Simulation summary

1. orthorhombic P3 Ru3 Sc2 Zr1 in Amm2, No. 38: DFT (PBE) mean distance from Zr to its 11 nearest neighbours 2.848 Å
2. orthorhombic Ga1 Sc2 Te2 Zr4 in Amm2, No. 38: r2SCAN meta-GGA mean distance from Zr to its 11 nearest neighbours 3.171 Å